DFT results

[ωB97M-V//ωB97X-D3(BJ)] the gas-phase dissociation MoCl4(NCMe)2 → MoCl4(NCMe) + MeCN, NCMe: acetonitrile (remark: not checked against measurements): 0 K bond dissociation energy = 0.50 eV